| Compound | Space group | Method | Average Bader charge of Np [e] | Average Bader charge of Br [e] | Average Bader charge of F [e] |
|---|---|---|---|---|---|
| NpBr2F | R3m | r2SCAN+rVV10 | 2.13 | -0.66 | -0.81 |